Ir(111)-(2×2) with 0.25 ML of O in fcc sites, surface Ir atom (bonded to 9 Ir, and to N of the adsorbate; 1.2 Å below the adsorbate-free surface's top heavy atom) beside intact adsorbed N2H4, coverage 0.98 per nm² by RPBE ΔSCF on r²SCAN+rVV10 geometries => Ir 4f7/2 binding energy (referenced to the Fermi level, calibrated to one measured line) 60.54 eV, ΔE_B(Ir 4f7/2) relative to the substrate line -0.26 eV